compound & case & theory & shortest C-Mo distance [Å] & Bader charge of the C solute [e] & Voronoi volume of the C solute [Å³] \\
\hline
bcc Mo with interstitial C at its asymmetric 48.9° Σ51 grain boundary (1 $\bar{4}$ 0)/($\bar{1}$0 $\bar{2}$ 7) & number 117 of 123 candidate sites, most stable first, ranked by a machine-learned force field, solute areal density 0.81 nm⁻² & r²SCAN & 1.93 & -1.54 & 9.2 \\